First-principles data

Holes in MgCdTeSe [No. 24] was studied in r2SCAN with spin–orbit coupling, where its Seebeck coefficient at 900 K (doping 1e+18 per cm³) equals 704 μV/K, its Seebeck coefficient at 900 K (doping 1e+19 per cm³) equals 507 μV/K, its Seebeck coefficient at 900 K (doping 1e+20 per cm³) equals 316 μV/K and its Seebeck coefficient at 900 K (doping 1e+21 per cm³) equals 153 μV/K.
CoInF6 [P-1] was studied in r2SCAN+U and HSE06, where its strongest infrared line equals 516 cm-1, its strongest infrared line's intensity equals 598 km/mol, its total infrared intensity equals 2585 km/mol and its highest polar longitudinal frequency equals 644 cm-1.
Ca2N [R-3m] was studied in r2SCAN+rVV10, where its rms displacement along one axis at 0 K (Ca) equals 0.050 Å and its rms displacement along one axis at 0 K (N) equals 0.063 Å.
InAlP2 [No. 122] was studied in r2SCAN, where its band edge's slope at 300 K (conduction edge at a fixed lattice) equals -0.21 meV/K, its band edge's zero point shift (conduction edge at a fixed lattice) equals -38 meV and its band edge's shift at 300 K (conduction edge at a fixed lattice) equals -81 meV.
In2GeTe4 [No. 82] was studied in r2SCAN with spin–orbit coupling (remark: The undoped crystal's own electrons and holes change the coefficient by 10 μV/K or more up to 10¹⁸ per cm³ at 600 K and up to 10¹⁹ at 900 K, and the second set's often at heavier doping and lower temperature too. Those values, of which some even have their sign reversed, hang on the gap, and on giving electrons and holes the same relaxation time. r2SCAN usually makes a gap too narrow. HSE06 gives these bands a gap of 0.99 eV), where its undoped conductivity over relaxation time (600 K) equals 0.013 ×10¹⁸ per Ω m s and its undoped conductivity over relaxation time (900 K) equals 0.24 ×10¹⁸ per Ω m s.
Sr6CoRu2O12 [C2/m] was studied in r2SCAN+U, where its rms displacement at 298 K (Sr, a) equals 0.088 Å, its rms displacement at 298 K (Sr, b) equals 0.090 Å, its rms displacement at 298 K (Sr, c) equals 0.072 Å, its rms displacement at 298 K (Co, a) equals 0.060 Å, its rms displacement at 298 K (Co, b) equals 0.061 Å and its rms displacement at 298 K (Co, c) equals 0.070 Å.
Within HSE06 with spin–orbit coupling, holes in La2Si3O9 [No. 176] is found to have a highest power factor over relaxation time (300 K) of 11 ×10¹⁰ W/(m K² s), a highest power factor over relaxation time (600 K) of 17 ×10¹⁰ W/(m K² s) and a highest power factor over relaxation time (900 K) of 18 ×10¹⁰ W/(m K² s).
Within r2SCAN, Zr2RuPdBi2 [I-42d] (at 600 K) is found to have a lattice thermal conductivity (a) of 4.1 W/(m K), a lattice thermal conductivity (b) of 4.1 W/(m K) and a lattice thermal conductivity (c) of 4.1 W/(m K).
fairfieldite (Ca2Mn(PO4)2·2H2O) (evaluated at temperature T = 600 K) was studied in r2SCAN+U, where its median free path (heat carriers) equals 5.2 nm, its median speed (heat carriers) equals 3.3 km/s and its median lifetime (heat carriers) equals 1.5 ps.
Within PBEsol with spin–orbit coupling, Ta2Ge [No. 140] is found to have a resistivity rise at 300 K of 0.35 % per K, a resistivity at 77 K of 15 μΩ cm, a resistivity of 8nm wire along best of three axes at 300 K of 82 μΩ cm, a current weighted mean free path at 300 K of 3.5 nm, a Drude lifetime at 300 K of 9.1 fs and an electronic thermal conductivity by Wiedemann Franz at 300 K of 9.1 W/(m K).
N-type carriers in Ca2Ga2SiO6(OH)2 [No. 121] was studied in r2SCAN with spin–orbit coupling, where its highest power factor over relaxation time (300 K) equals 2.8 ×10¹⁰ W/(m K² s), its highest power factor over relaxation time (600 K) equals 7.7 ×10¹⁰ W/(m K² s) and its highest power factor over relaxation time (900 K) equals 14 ×10¹⁰ W/(m K² s).
CdInAsS [No. 160] was studied in r2SCAN+rVV10, where its highest phonon frequency equals 314 cm-1, its highest longitudinal phonon frequency at gamma equals 314 cm-1, its mean phonon frequency equals 159 cm-1, its Debye temperature of the mean phonon frequency equals 304 K, its widest phonon gap equals 40 cm-1 and its zero point energy equals 29.5 meV/atom.
Within r2SCAN+U, InMoO4 [P21/c] (at 600 K) is found to have a lattice thermal conductivity (a) of 2.3 W/(m K), a lattice thermal conductivity (b) of 3.5 W/(m K) and a lattice thermal conductivity (c) of 3.2 W/(m K).
N-type carriers in BaZr2O5 [No. 12] was studied in r2SCAN with spin–orbit coupling, where its Seebeck coefficient at 600 K (doping 1e+18 per cm³) equals -616 μV/K, its Seebeck coefficient at 600 K (doping 1e+19 per cm³) equals -418 μV/K, its Seebeck coefficient at 600 K (doping 1e+20 per cm³) equals -225 μV/K and its Seebeck coefficient at 600 K (doping 1e+21 per cm³) equals -67 μV/K.
Within r2SCAN, LaZn3P3 [No. 194] (remark: has imaginary modes; without LO-TO splitting) is found to have a highest zone-center phonon of 354 cm⁻¹.
Holes in ThCr2B6 [No. 71] was studied in r2SCAN with spin–orbit coupling (remark: The undoped crystal's own electrons and holes change the coefficient by 10 μV/K or more up to 10²¹ per cm³ at 300 K, up to 10²¹ at 600 K and up to 10²¹ at 900 K, and the second set's often at heavier doping and lower temperature too. Those values hang on the overlap, and on giving electrons and holes the same relaxation time. r2SCAN can close a real gap), where its Seebeck coefficient at 300 K (doping 1e+18 per cm³) equals 13 μV/K, its Seebeck coefficient at 300 K (doping 1e+19 per cm³) equals 13 μV/K, its Seebeck coefficient at 300 K (doping 1e+20 per cm³) equals 13 μV/K and its Seebeck coefficient at 300 K (doping 1e+21 per cm³) equals 12 μV/K.